Calculated properties

| Compound | Symmetry | Case | Functional | Net magnetic moment [μB/atom] |
|---|---|---|---|---|
| Cu3CoPtNi | No. 99 | - | AM05 | 0.35 |
| Ba4Fe | Pm-3m | - | WC | 0.41 |
| Ba2EuSb2 | No. 164 | - | PBEsol | 1.40 |
| Fe5BGe2 | I4/mcm | +3% biaxial strain in the (100) plane | PBEsol | 1.20 |
| sodium chromium disulfide (NaCrS2) | No. 164 | - | HISS | 0.75 |
| NdCuSi | P4/nmm | - | PBEsol | 1.17 |
| Co3AgAl4 | No. 156 | in the unit cell of Co3CuAl4 | r2SCAN | 0.58 |
| Pt3PdNi4 | Pmm2 | - | PBEsol | 0.49 |